AgCuAu2Sn2 (space group C2/m), In substituting for Ag, 1 in 6 by DFT-PBEsol -> cell length a 5.788 Å, b 13.22 Å, c-axis length 6.006 Å, average distance from the dopant site to its 12 nearest neighbors 2.991 Å, per-atom volume change ΔV/V0 1.846 %
ZrTiSe4 (zirconium titanium selenide) (space group #10), rhodium incorporated on the titanium sublattice, 12.5% Rh-doped by r2SCAN+D3(BJ) -> cell length a 6.067 Å, b 3.665 Å, c-axis length 6.315 Å, average distance from the dopant site to its 6 nearest neighbors 2.564 Å, per-atom volume change ΔV/V0 -1.165 %
Zr-Ag-Sn compound Zr5AgSn3 (space group #193) by DFT (r2SCAN) -> cell length a 8.733 Å, c-axis length 5.926 Å
Sb3Se2 (space group #166), iodine incorporated on the selenium sublattice, sublattice concentration 1/14 by r2SCAN+D3(BJ) -> cell length a 4.090 Å, c-axis length 29.55 Å, average distance from the dopant site to its 3 nearest neighbors 3.206 Å, per-atom volume change ΔV/V0 3.098 %